First-principles data

Q: What does G0W0@ωB97X-D3(BJ)//ωB97X-D3(BJ) give for gaseous SiF3(iPr-amd) (name: (N,N'-diisopropylacetamidinato)trifluorosilane) (remark: not checked against measurements)?
A: The binding energy of occupied level 32 (counted from the highest, with levels of like energy grouped) is 30.5 eV, the binding energy of occupied level 33 (counted from the highest, with levels of like energy grouped) is 35.8 eV and the binding energy of occupied level 34 (counted from the highest, with levels of like energy grouped) is 36.8 eV.